Simulation summary

## the reaction SiCl4* → SiCl3* + Cl* on Si-terminated NbSi2(10-12) precovered with 6.5 Br per nm², 1.53 nm² cell
rev-vdW-DF2 results
remark: the surface itself rearranges; the layer rearranges into a higher form than its reference, and a lower one may exist; DFT didn't follow the whole path
chlorine-silicon distance in the activated complex (bond being broken): 2.15 Å
magnitude of the TS imaginary frequency with the slab atoms held fixed: 90 cm-1
total net Bader charge of the adsorbed species in the TS geometry: -0.34 e
ZPVE correction to the forward barrier height: -0.02 eV

## isolated Ti adatom at the A-type step (square microfacet) of Re(0001)
transition-state theory on PBEsol with r2SCAN+rVV10's prefactor results
remark: the same calculation in r2SCAN+rVV10 missed its lab check on barriers
rate constant k(25 °C) per path for descent of the step by hopping: 3.5 s⁻¹
rate constant k(100 °C) per path for descent of the step by hopping: 870 s⁻¹
rate constant k(250 °C) per path for descent of the step by hopping: 470000 s⁻¹
rate constant k(400 °C) per path for descent of the step by hopping: 1.5e+07 s⁻¹

## Al₂O₃ (amorphous) between the (110) faces of two tungsten electrodes, W atom (bonded to 9 W at 2.68 to 3.21 Å and 1 Al at 2.78 Å; in the electrode's outer plane) in a stack
PBEsol ΔSCF on r2SCAN geometries results
remark: atoms' shifts narrowly missed their lab check; one small model of the interface; the stack has a lower, rebuilt form
W 4f7/2 core-electron binding energy (CEBE) from the Fermi level, with one-line calibration to experiment: 30.89 eV
W 4f binding energy shift relative to the average peak position in the electrode interior: -0.25 eV
tungsten 4f binding energy shift excluding final-state screening, measured from the average line inside the electrode: -0.10 eV
final-state contribution to the W 4f core-level shift relative to the mean line inside the electrode: -0.15 eV

## one Br atom on free-standing graphene with a four-atom hole (one C and its three neighbours) whose 6 rim atoms each carry one H, at its landing site
r2SCAN+rVV10 results
distance from the midplane of the sheet: 2.74 Å
Bader effective charge of Br: -0.67 e
magnetic moment in the PAW sphere of Br: 0.07 μ_B
distance from the guest Br to the nearest H atom in the sheet: 2.43 Å
largest atomic shift in the 2D host lattice: 0.11 Å
total m_spin: 1 μ_B

## orthorhombic Hf0.5Zr0.5O2(100) on amorphous SiO2, O atom (bonded to 2 Si at 1.61 to 1.66 Å with an angle of 122°; 4.2 Å from the defect's centre; 1.6 Å into the amorphous SiO2 from the interface) at an O vacancy (charge +2; 0.4 Å into the orthorhombic Hf0.5Zr0.5O2 from the interface) in a stack
r2SCAN ΔSCF on HSE06 geometries results
remark: atoms' shifts narrowly missed their lab check; one small model of the interface; the alloy is an ordered stand-in
ΔE_B(O 1s) relative to the same atom in the defect-free system: 2.64 eV

## HfO₂ (hafnium oxide) in Pca2₁, no. 29, Y–Al complex (Y_Hf–Al_Hf), charge -1, spin 1/2, about C1 symmetry, nucleus: Al with 6 O at 1.90 to 2.04 Å, part of the defect, 1.9 Å from the atom with the most spin
HSE06 results
remark: this charge is never the stable one; the electron may be partly the host's own; the isotropic part lacks core polarization
smallest-magnitude principal component of A(²⁷Al): -28.5 MHz
intermediate-magnitude principal value of the ²⁷Al hyperfine tensor: -31.0 MHz
largest-magnitude principal value of the ²⁷Al hyperfine tensor: -31.5 MHz

## (10-10) face of GaN with no adsorbed species, recoil ejection of N from the surface, outward normal impulse on an outermost nitrogen atom bound to the surface via 3 gallium neighbors, 0.99 nm² simulation cell at 0 K
r2SCAN+rVV10 on r2SCAN geometries results
remark: not checked against measurements
vertical dissociation energy for removing a neutral nitrogen atom at fixed geometry: 6.99 eV

## α-quartz germanium dioxide in P3₁21, no. 152, N–Hf complex (N_O–Hf_Ge), charge-state-specific ground-state geometry
r²SCAN results
remark: the pair may not be bound; the supercell may bias an open shell's anisotropy; not checked against measurements
lowest principal value of the force dipole tensor at defect charge q = 0 (positive when it dilates the crystal): 1.6 eV
intermediate principal elastic dipole component, charge 0 (sign convention: positive = expansive): 3.5 eV
maximum eigenvalue of the elastic dipole tensor P_ij for q = 0 (positive = expansive): 7.6 eV

## gaseous HfCl4(AsH3), name: (arsine)tetrachlorohafnium
binary-encounter-Bethe (BEB) theory on G0W0 levels//ωB97X-D3(BJ) results
remark: not checked against measurements
total electron-impact ionization cross section Q_ion(100 eV): 21.7 Å²
total electron-impact ionization cross section Q_ion(200 eV): 16.5 Å²
total electron-impact ionization cross section Q_ion(500 eV): 9.40 Å²
total electron-impact ionization cross section Q_ion(1000 eV): 5.62 Å²

## zinc-blende ZnTe, Bi substitutional on Zn, charge-state-specific ground-state geometry
DD-r2SCAN results
remark: not checked against measurements
minimum eigenvalue of the elastic dipole tensor P(q = -1), electron chemical potential at the VBM (positive for a defect that expands the host): 8.8 eV
intermediate principal value of the elastic dipole tensor (positive = expansive) for charge state -1, Fermi level at the VBM: 9.4 eV
highest elastic dipole principal value for the defect with charge -1, Fermi level at the top of the valence band (expansion positive): 10.7 eV

## 4H-SiC in P63mc, Cl on C's site next to vanadium (V, which isn't a vacancy) on Si's site, on the quasi-cubic site of C and the quasi-cubic site of Si, net spin 1 μB at charge +3 and 2 μB at charge +2
HSE06 results
remark: such values missed their lab check
Franck–Condon relaxation energy in charge state +3 after a vertical transition from charge state +2: 0.49 eV
electron–phonon coupling strength (Huang–Rhys factor) in charge state +3, from the geometry of charge state +2: 10
effective vibrational energy ħΩ of the charge +3 state along the +3/+2 configuration coordinate: 44 meV
Franck–Condon relaxation energy in charge state +2 after a vertical transition from charge state +3: 0.49 eV
electron–phonon coupling strength (Huang–Rhys factor) in charge state +2, from the geometry of charge state +3: 10
effective vibrational energy ħΩ of the charge +2 state along the +3/+2 configuration coordinate: 43 meV

## hydroxylated α-Al2O3(0001), with 15.3 bridging OH per nm², Mo atom (in a molecule with no bond to the surface; bonded to 4 N) of intact adsorbed Mo(NtBu)2(NMe2)2, coverage 0.73 per nm²
r2SCAN on r2SCAN+rVV10 geometries results
Bader charge on Mo in the ground state: 2.22 e
Mo Bader charge (core-hole state, incl. hole charge): 1.87 e
number of electrons gained by the adsorbate on core-hole formation from Bader analysis, which overestimates the charge transfer: 0.06

## siloxane-terminated α-quartz SiO₂(0001), band of the umbrella of CH3 bonded to N (mixed with the antisymmetric deformation of CH3 bonded to N; 2 modes per cell) at the reacting site after the step SiMe3(NMe2) → SiMe3* + NMe2*, supercell cross-section 1.4 nm²
PBEsol results
remark: not checked against measurements; the product may have lower forms; rough, from few k-points
per-cell infrared absorption intensity summed over x and y in the surface plane: 3.1 km/mol

## near-interface Si dangling bond (back bonds: 2 Si, 1 O) in Al₂O₃ on Si(001), 0.6 Å into the Si from interface 1, the upper (001) face of Si against Al2O3, total charge 0, reaction: Si• + H2S → Si-SH + H
HSE06 results
remark: one path at one site in one model; the bonds that change differ from those named; the released atom ends up bonded, not free; only one step of a longer route, starting from an intermediate; not checked against measurements
ΔE_TS vs. DB⁰ + H₂S(g): 1.22 eV
final-state energy, E_FS, with the bare neutral dangling bond and H₂S in the gas phase as the energy zero: 0.99 eV

## amorphous gallium zinc oxide with an atomic Ga:Zn ratio of 2:1, Ga atom (bonded to 4 O at 1.84 to 1.95 Å), quenched sample no. 8, free of defects
r²SCAN results
remark: such values missed their lab check; a learned potential made the glass
gallium-71 quadrupolar coupling C_Q: 15.5 MHz
EFG asymmetry parameter η: 0.66

## excess Ir atom in a SiC:H dielectric with 42% H, q = 0 e, averaged over the simulation cells
DD-PBE0 on r2SCAN geometries results
remark: not checked against measurements; the glass is a bond-switching model; a lower path may be missing; charge or spin leaves the guest in some cells
diffusion barrier for 10 Å of travel starting at the global-minimum site: 3.94 eV

## an O vacancy with added 2 H near the interface of amorphous HfO2 on amorphous SiO2, 0.8 Å into the amorphous SiO2 from interface 1
HISS results
remark: one site in one model; shallow levels aren't counted; the passivant doesn't stay bonded at the defect
stable charge state at the a-HfO₂ VBM: 4 e
q(E_F = E_CBM), a-HfO₂: 0.00 e

## NH3 adsorbed on Ru(10-15) precovered with 1.8 (EtCp) per nm², 1.69 nm² cell
rev-vdW-DF2 results
total net Bader charge summed over the adsorbate atoms: 0.09 e
adsorption-induced work function shift Δφ: -0.25 eV
highest-frequency harmonic mode of the adsorbate: 3439 cm-1

## HfC (hafnium carbide) in Fm-3m, no. 225, Sb diffusing by the vacancy mechanism, substitutional on the C site, paired with a C vacancy, chemical potentials limited by the elemental phases or spontaneous vacancy formation, competing compounds neglected
RPBE on r2SCAN geometries results
remark: the same calculation in r2SCAN missed its lab check; diffusion in real samples may be far faster
activation energy of diffusion with equilibrium vacancies, Hf-rich: 3.43 eV
activation energy of diffusion with equilibrium vacancies, C-rich: 4.55 eV

## reaction TiCpCl3* → Ti(cyclo[CCHCHCHCH])Cl3* + H* on Al-terminated γ-TiAl(110) precovered with 7.3 CH3 per nm², cell cross-section 1.37 nm^2
harmonic transition-state theory on optB88-vdW//rev-vdW-DF2 results
remark: the same calculation in rev-vdW-DF2 missed its lab check on clean surfaces' barriers; the barrier may be too high, as the path starts above the reactants' lowest state; the surface itself rearranges; counts from the reactant's rearranged layer; the top may be too high, as its layer is in a higher form than the reactant's; a lower path, on which other bonds change too, may exist; may be too fast, as any rise to the separated fragments isn't counted
log₁₀ of the reaction probability per gas-surface collision at 300 °C, without blocking by the layer: -18.9

## amorphous indium gallium oxide with an atomic In:Ga ratio of 1:5, O atom (bonded to 1 In and 2 Ga; 3.30 Å from the defect) at an O vacancy with two H 3.9 and 4.1 Å away (charge 0; as two H on metals; the missing O was bonded to 3 Ga; the metals nearest to the vacant site are Ga at 2.1 Å, Ga at 2.1 Å, Ga at 2.8 Å, Ga at 2.9 Å and Ga at 2.9 Å)
LAK on r2SCAN geometries results
remark: such values missed their lab check; a learned potential made the glass; includes a lasting rearrangement of the glass
electric quadrupole coupling constant C_Q of the O-17 nucleus: 4.56 MHz

## amorphous indium gallium oxide with an atomic In:Ga ratio of 1:2, O atom (bonded to 3 Ga; 3.35 Å from the defect) at interstitial H (charge +1; as a hydroxyl; nearest metals Ga at 2.5 Å, Ga at 2.6 Å, Ga at 2.8 Å, Ga at 2.9 Å and In at 3.1 Å)
r²SCAN results
remark: not checked against measurements; a learned potential made the glass; includes a lasting rearrangement of the glass; without the cell's charged background, about 0.2 eV higher per unit of positive charge; with the core hole its sign may differ
initial-state contribution to the O 1s binding energy shift from the average over O atoms in the defect-free film: 0.29 eV
change in the atom's initial-state O 1s binding energy on introducing the defect: -0.04 eV

## amorphous indium zinc oxide with an atomic In:Zn ratio of 1:2, O atom (bonded to 2 In and 2 Zn; 3.00 Å from the defect) at interstitial H (charge -1; as H on metal; nearest metals Zn at 1.7 Å, Zn at 1.8 Å, In at 2.9 Å, Zn at 3.0 Å and Zn at 3.2 Å)
r²SCAN results
remark: not checked against measurements; a learned potential made the glass; usually not the lowest form at this charge; without the cell's charged background, about 0.2 eV higher per unit of positive charge; with the core hole its sign may differ
initial-state contribution to the O 1s binding energy shift from the average over O atoms in the defect-free film: -0.49 eV
change in the atom's initial-state O 1s binding energy on introducing the defect: -0.26 eV

## substrate-free Hf₀.₅Zr₀.₅O₂ film 6 cation layers thick, cut parallel to the (001) plane of the antipolar Pbca crystal, indexed on a 10.0 × 5.2 × 5.1 Å cell, Hf and Zr in alternate planes, bare, doped with 2 N for O and 1 O vacancy per 53 Å² cell, dopants in the second cation layer
PBEsol on r2SCAN+rVV10 geometries results
remark: not checked against measurements; includes a lasting rearrangement of the host; includes a move of the O vacancy to the surface
nitrogen incorporation energy with uptake of NH₃ and release of H₂O: 2.375 eV per N
vacuum-level step change ΔΔE_vac (doped minus undoped, dopant side minus opposite side): 0.53 eV